DFT results

At the r2SCAN level, tetragonal SrAg8Zn4 (I4/mmm, No. 139) shows a bulk modulus of 86 GPa.